Computed values

Task: estimate the hybrid DFT (HSE06) result for NiCsH (Cmcm, no. 63).
Answer: formation enthalpy 0.03 eV atom⁻¹